Computed values

1. ZnTe in F-43m, Mn on Zn's site: r2SCAN+rVV10 distance from the Mn atom to its nearest neighbour, Te (charge 0) 2.70 Å, displacement of the Mn atom from the lattice site (charge 0) 0.03 Å